Within transition-state theory on RPBE//r²SCAN+rVV10, the reaction O-GaEt2* + N2O → O-GaEt(OEt)* + N2 (oxidant's insertion; following O-H* + GaEt3 → O-GaEt2* + C2H6; the grafted Ga is bonded to one O and one OH of the surface) on α-cristobalite SiO2(101) surface with 4.9 single silanol groups/nm² (1.63 nm² cell) (remark: not checked against measurements) is found to have a log10(r/s⁻¹) per free site from the gas at 1 Torr and 100 °C of -21.3, a log10(r/s⁻¹) per free site from the gas at 1 Torr and 200 °C of -16.1, a log10(r/s⁻¹) per free site from the gas at 1 Torr and 300 °C of -12.6 and a log10(r/s⁻¹) per free site from the gas at 1 Torr and 400 °C of -10.2.